At the HSE06 on r2SCAN geometries level, P-substituted InGaZnO₄ (R3m, 11.1% of the In sublattice, 1.4×10²¹ cm⁻³) (periodically doped crystal, Ga and Zn segregated by layer, neutral dopants in a Cs configuration, cell held at the pristine r2SCAN size and shape, no spin-orbit interaction) (remark: not checked against measurements; another form is close in energy, and other methods may prefer it; the conduction band edge is ill-defined) shows an energy of the lowest split conduction-band-edge level in the doped crystal relative to the undoped edge of -1.627 eV, a spectral weight of the lowest level of the split conduction band edge of 23 %, a dopant-induced shift of the second-lowest CBM sublevel of 0.353 eV and an unfolded spectral weight of the second-lowest component of the split conduction band minimum of 73 %.
At the ωB97M-V//ωB97X-D3(BJ) level, the reaction of TaCl₅ with PH₃ to form Ta(PH₂)Cl₄ and HCl in the gas phase shows an Eckart κ(T) for the highest transition state at T = 100 °C of 1.2, an Eckart κ(T) for the highest transition state at T = 200 °C of 1.1, an Eckart κ(T) for the highest transition state at T = 300 °C of 1.1 and an Eckart κ(T) for the highest transition state at T = 400 °C of 1.1.
At the rev-vdW-DF2 level, HfSSe on ZrS₂ with the Se plane at the interface (Se-Hf-S upward), AbC AbC stacking (stacking listed bottom to top, anions in uppercase, layers strained to a common in-plane lattice constant) (remark: not checked against measurements; sensitive to the choice of valence shells) shows an interlayer separation measured between the facing planes of atoms of 2.965 angstrom.
At the r2SCAN molecular dynamics level, the O knock-on in HfO₂ (hafnium dioxide) (baddeleyite, monoclinic angle β = 99°, a < b < c, 4 Hf nearest neighbours, 192-atom box at 0 K, PKA ~3° off the line of a bond, moving away from that neighbour, 43° off the direction to a bonded neighbour, 129° from c, path passing 0.9 Å from the O atom 3.7 Å in front, single trajectory with a 35.7 eV PKA) shows a potential energy increase ΔU with respect to the ideal lattice after 27.46 fs of 16.09 eV, a potential energy increase ΔU with respect to the ideal lattice after 42.23 fs of 19.68 eV, a potential energy increase ΔU with respect to the ideal lattice after 62.63 fs of 20.01 eV, a potential energy increase ΔU with respect to the ideal lattice after 93.58 fs of 25.44 eV, a potential energy increase ΔU with respect to the ideal lattice after 140.97 fs of 23.99 eV and a potential energy increase ΔU with respect to the ideal lattice after 208.14 fs of 20.59 eV.
At the rev-vdW-DF2 level, SiH₃ adsorbed on Ru/Si-terminated CsCl-type RuSi(110) precovered with 7.2 Cl per nm² (periodic surface cell of 0.97 square nanometres) shows a net atoms-in-molecules (AIM) charge of the adsorbate of 0.31 e, a ΔWF on adsorption of -0.30 eV and a highest harmonic vibrational frequency of the adsorbate of 2167 1/cm.
According to r2SCAN+rVV10, polar Pca2₁ HfO₂ with cation-site fractions of 3.12% Mg and 3.12% W (no applied stress, one quasirandom Hf₃₀MgWO₆₄ supercell, single-domain homogeneous reversal by way of the T phase (P4_2/nmc)) (remark: the tetragonal structure is no minimum here, so the path may pass by others) has a VTS per cation of 33.08 Å³ and a calculated E_gap (at the transition state) of 3.0 eV.
According to ωB97X-D3(BJ), the gas-phase abstraction pathway from MoCl₅ + GeH₃ to MoCl₄ + GeH₃Cl has a bond length r(Mo–Cl) (reactant 1, reacting bond) of 2.28 angstrom, a Mayer bond order (MBO) of the reactive Mo–Cl bond in the first reactant of 1.13 and a Mo partial charge in the first reactant (Hirshfeld scheme) of 0.65 e.
According to RPBE on r2SCAN+rVV10 geometries, a short-circuited SrVO₃(001)/ZrO₂(001)/SrVO₃(001) capacitor with a polar Pca2_1 film and SrO-terminated electrodes (8 cation planes, Pm-3m perovskite SrVO₃ strained to fit the film, abrupt monodomain, fluorite (cubic) polarization reference) (remark: not checked against measurements; the electrode is strained by up to 6.3%; sensitive to spin) has an out-of-plane internal field E_int in the film (positive if parallel to the polarization) of 3.5 MV/cm.